Computed values

Formula  Space group  Case  Theory  Remark  Result
Ta2Se  P4/nmm  Br substituting for Se, 1 in 8  r2SCAN+D3(BJ)  -  lattice parameter a 3.347 angstrom; c 10.44 angstrom; mean distance between the dopant and its 5 nearest neighbours 3.117 angstrom; change in cell volume per atom 4.032 %
Zn4SSeTe2  #156  neutral missing Te atom (V_Te) (site 2 of 2), 32-atom cell  HSE06@PBE  -  theoretical maximum gap around the Fermi energy 1.519 eV; theoretical ε(lowest unoccupied) − ε(highest occupied) 1.519 eV
yttrium tantalum niobium oxide (Y2TaNbO8)  #3  -  MACE-MPA-0 (machine-learned potential)  -  E_f -3.35 eV atom⁻¹
SnGeS2Se2  #8  nanosheet, 2 layers  PET-MAD-S 1.6+D3(BJ) (machine-learned potential)  -  cleavage energy 0.34 J/m²
Li-Pd-Pt-Cd compound Li2Pd7Pt5Cd2  #121  -  DFT (PBEsol)  -  mean density of states in a window of roughly ±0.4 eV centred on EF 0.786 states/eV per atom; enthalpy of mixing ΔH_mix from the P4/mmm end members LiPt6Cd and LiPd6Cd -11.74 meV/atom
SnSb2Se2Te2  R3m  sheet, 1 layer  rVV10  -  average nearest-neighbour interatomic distance 2.975 angstrom; vertical distance between the top and bottom atoms 11.28 angstrom; lattice parameter a 4.248 angstrom
Ga2AlAs2Sb  #119  -  PET-OMAD-S (machine-learned potential)  without LO-TO splitting  top zone-centre optical mode 350 cm⁻¹
BiSbTe3  #160  nanosheet, 2 layers  r2SCAN+rVV10  doubtful  E_vac − E_VBM 5.14 eV
alpha-Al2S3  #169  neutral interstitial O (O_i), 30-atom cell, Al-rich  r2SCAN meta-GGA  doubtful: it includes the strain energy of another functional's geometry  E_form -1.51 eV
PtPdSe4  P21/c  (010) surface, 11.6 Å film  revPBE  -  work function 4.91 eV
Ge3H  -  sheet, with Br for the outermost H  PBE+D3(BJ)  -  E_vac − E_VBM 5.46 eV
barium hafnium zirconium oxide (Ba2HfZrO6)  #123  N on the O site (N_O) (next to 2 Hf), 1 in 18  AM05  doubtful: it includes the strain energy of another functional's geometry  energy of substitution 5.26 eV